| Crystal | System | Functional | Remark | Result |
|---|---|---|---|---|
| chlorine-functionalized SiO2(101) in the α-cristobalite phase with 4.9 Cl per nm² | RuO4 adsorbed, slab cell with a surface area of 1.63 nm² | transition-state theory on HSE06-D3(BJ)//r2SCAN+rVV10 | not checked against measurements | Arrhenius desorption activation energy of the intact molecule at 250 °C 0.32 eV; log10 of the first-order rate constant for molecular desorption in s⁻¹ at 150 °C 11.3; log10 of the first-order rate constant for molecular desorption in s⁻¹ at 250 °C 12.1; log10 of the first-order rate constant for molecular desorption in s⁻¹ at 350 °C 12.5; log10 of the first-order rate constant for molecular desorption in s⁻¹ at 450 °C 12.8 |
| amorphous HfO2 with 6.7 OH/nm² | reaction OctPO3H2* → OctPO3H2 at a full inhibitor layer of octylphosphonic acid (bound by OctPO3H2 + OH* → PC8H17O3* + H* + H2O; 5.0 per nm²), slab cell with a surface area of 1.19 nm² | transition-state theory on rev-vdW-DF2//r2SCAN+rVV10 | r2SCAN+rVV10 missed its lab check on layers' densities and losses; from a constrained structure, not a true saddle; one patch of a glass that a learned potential made; the loss may only thin the layer; with estimated vibrations | log₁₀ of the net reaction rate per surface site (s⁻¹) at 150 °C, side reactions ignored -0.4; log₁₀ of the net reaction rate per surface site (s⁻¹) at 250 °C, side reactions ignored 4.2; log₁₀ of the net reaction rate per surface site (s⁻¹) at 350 °C, side reactions ignored 7.2; log₁₀ of the net reaction rate per surface site (s⁻¹) at 450 °C, side reactions ignored 9.4 |
| clean tungsten (110) surface | reaction Mo(NMe2)4 → C8H23MoN4* + H* (by C-H scission; Mo(NMe2)4 = tetrakis(dimethylamido)molybdenum) at a full inhibitor layer of aniline (bound by aniline → C6H6N* + ½ H2; 2.7 per nm²), at a gas pressure of 10 Pa, in a 1.48 nm² simulation cell | transition-state theory on r2SCAN+rVV10 | not checked against measurements; the inhibitors move aside, over an unknown barrier; with estimated vibrations | Arrhenius activation energy of the surface reaction starting from the adsorbed state at 250 °C 0.90 eV; log10 of the forward prefactor in s⁻¹ at 250 °C, with the adsorbed state as the initial state 8.6; log10 of the first-order rate constant for reaction of the adsorbed species, in s⁻¹, at 250 °C -0.1; log10 kr (reverse reaction, kr in s⁻¹) at 250 °C 5.7; log10 of the fraction of impinging molecules that react at 250 °C -12.0 |
| clean TiN(100) surface | reaction Si2Cl6 → SiCl3* + SiCl3* at a full inhibitor layer of aniline (bound by aniline → C6H6N* + ½ H2; 4.5 per nm²), at a gas pressure of 10 Pa, in a 1.78 nm² simulation cell | transition-state theory on optB88-vdW//r2SCAN+rVV10 | not checked against measurements; a higher saddle may lie on the way; its electronic state is in doubt; other bonds change too; the inhibitors move aside, over an unknown barrier; with estimated vibrations | log10 of the first-order rate constant for reaction of the adsorbed species, in s⁻¹, at 400 °C -9.5 |